First-principles data

crystal; space group; case; experiment; functional; remark; result
HfZrPt2Pd4; P4/mmm; -; -; PBEsol; -; average DOS within approximately ±0.2 eV of the Fermi level 0.246 states/eV per atom
NiCu; Pm-3m; -; -; LDA; -; "average DOS within approximately ±0.2 eV of the Fermi level 1.695 states/eV per atom; mean Fermi speed 1.800 10⁵ m/s; spin polarization ratio near the Fermi energy -22.24 %; largest on-site spin moment 0.099 Bohr magnetons"
NbAg; No. 129; -; -; PBEsol; -; "average DOS within approximately ±0.2 eV of the Fermi level 0.806 states/eV per atom; mean Fermi speed 3.878 10⁵ m/s; Voigt–Reuss–Hill shear modulus 50.69 GPa; modulus of elasticity (Hill average) 136.8 GPa; elastic tensor component C11 190.1 GPa; elastic tensor component C12 165.2 GPa"
BaSrAu3; No. 38; -; -; PBEsol; -; average DOS within approximately ±0.2 eV of the Fermi level 0.459 states/eV per atom
BaIrSn; No. 129; on the lattice of BaIrGe; -; BLYP; -; average DOS within approximately ±0.2 eV of the Fermi level 0.771 states/eV per atom
NbSn2S6; No. 12; +3% uniaxial strain along [001], other dimensions held; -; LDA; -; average DOS within approximately ±0.2 eV of the Fermi level 0.219 states/eV per atom
Ca4Rh2Au2CN; No. 139; on the lattice of Sr4Rh2Au2CN; -; OFR2; -; average DOS within approximately ±0.2 eV of the Fermi level 0.311 states/eV per atom
YIr2In; P63/mmc; on the lattice of YNi2In; -; BEEF-vdW; -; average DOS within approximately ±0.2 eV of the Fermi level 1.166 states/eV per atom
Hf3Zr3CoSb2; No. 189; -; -; r²SCAN; -; average DOS within approximately ±0.2 eV of the Fermi level 0.675 states/eV per atom
Hf5Ga2Si3; R-3m; -; -; r²SCAN; -; average DOS within approximately ±0.2 eV of the Fermi level 0.399 states/eV per atom
HfTi3Si2Ge2; No. 6; -; -; LAK; -; average DOS within approximately ±0.2 eV of the Fermi level 0.262 states/eV per atom
NiF3 (nickel trifluoride); No. 221; on the lattice of TiF3; -; LDA+U; -; "average DOS within approximately ±0.2 eV of the Fermi level 0.802 states/eV per atom; mean Fermi speed 1.792 10⁵ m/s; spin polarization ratio near the Fermi energy 81.36 %; largest on-site spin moment 1.537 Bohr magnetons"
CoNi2In3; No. 123; -; -; OFR2; -; "average DOS within approximately ±0.2 eV of the Fermi level 0.554 states/eV per atom; spin polarization ratio near the Fermi energy -9.32 %; largest on-site spin moment 0.712 Bohr magnetons"
Ca2NiAu3Ga4; No. 115; -; -; PBEsol; -; average DOS within approximately ±0.2 eV of the Fermi level 0.465 states/eV per atom
WFe2Ni; No. 123; -1.6% biaxial strain in the (001) plane; -; LDA; -; "average DOS within approximately ±0.2 eV of the Fermi level 0.932 states/eV per atom; mean Fermi speed 2.649 10⁵ m/s; largest on-site spin moment 0.000 Bohr magnetons"
ErCoC; No. 131; -1.6% uniaxial strain along [100]; -; PBEsol+U+SOC; -; "average DOS within approximately ±0.2 eV of the Fermi level 0.714 states/eV per atom; largest on-site spin moment 2.835 Bohr magnetons; largest single-atom μ_orb (magnitude) 3.268 Bohr magnetons"
BaAu2Si; R3m; -; -; r²SCAN; -; "average DOS within approximately ±0.2 eV of the Fermi level 0.484 states/eV per atom; mean Fermi speed 5.702 10⁵ m/s"
TaZn7; No. 225; -1.5% uniaxial strain along [111]; -; WC; -; average DOS within approximately ±0.2 eV of the Fermi level 0.289 states/eV per atom
Nb3TiC2Ge2; No. 156; -; -; r2SCAN+SOC; -; average DOS within approximately ±0.2 eV of the Fermi level 0.464 states/eV per atom
Ni2CoAl3; No. 156; -; -; AM05; -; "average DOS within approximately ±0.2 eV of the Fermi level 0.740 states/eV per atom; spin polarization ratio near the Fermi energy -39.82 %; largest on-site spin moment 1.259 Bohr magnetons"
ZrTi2S3Se3; No. 8; -; -; rev-vdW-DF2; -; average DOS within approximately ±0.2 eV of the Fermi level 0.210 states/eV per atom
MgCo2Si; No. 225; -; -; PBEsol+SOC; -; average DOS within approximately ±0.2 eV of the Fermi level 0.536 states/eV per atom
PdNi2Sn; No. 123; -; -; AM05; -; "average DOS within approximately ±0.2 eV of the Fermi level 0.614 states/eV per atom; mean Fermi speed 1.630 10⁵ m/s"
IrCu4Al2; No. 166; -; -; PBEsol; -; average DOS within approximately ±0.2 eV of the Fermi level 0.357 states/eV per atom
Pt3Fe3Cu2; No. 65; on the lattice of Ni3Fe3Cu2; -; r²SCAN; -; "average DOS within approximately ±0.2 eV of the Fermi level 0.504 states/eV per atom; spin polarization ratio near the Fermi energy -51.60 %; largest on-site spin moment 3.092 Bohr magnetons"
V3Mo4; No. 139; -; -; LDA; -; average DOS within approximately ±0.2 eV of the Fermi level 0.623 states/eV per atom
Ni4AgSn2Sb; No. 139; on the lattice of Ni4InSn2Sb; -; PBEsol; -; average DOS within approximately ±0.2 eV of the Fermi level 0.695 states/eV per atom
VZnCd2In3; No. 12; -; -; HSE06; -; average DOS within approximately ±0.2 eV of the Fermi level 0.290 states/eV per atom
γ-manganese monosulfide; No. 186; at 6 GPa; MnS (wurtzite, P63mc) at ambient pressure: ordered moment 5 μB (for Mn); mBEEF; not the ground state; "average DOS within approximately ±0.2 eV of the Fermi level 0.475 states/eV per atom; mean Fermi speed 2.308 10⁵ m/s; spin polarization ratio near the Fermi energy -7.71 %; largest on-site spin moment 0.829 Bohr magnetons"
RuNiCu; No. 44; +0.8% uniaxial strain along [010]; -; PBEsol; -; "average DOS within approximately ±0.2 eV of the Fermi level 1.525 states/eV per atom; mean Fermi speed 2.052 10⁵ m/s; strain energy 0.285 meV/atom; stress along the uniaxial loading direction (positive for tension) 0.908 GPa"
W (tungsten); No. 223; -1% uniaxial strain along [110]; -; MS1; doubtful; average DOS within approximately ±0.2 eV of the Fermi level 0.345 states/eV per atom
Mn2PtPdNi2; No. 123; -; -; v2-sregTM; -; "average DOS within approximately ±0.2 eV of the Fermi level 0.691 states/eV per atom; spin polarization ratio near the Fermi energy -43.17 %; largest on-site spin moment 3.728 Bohr magnetons"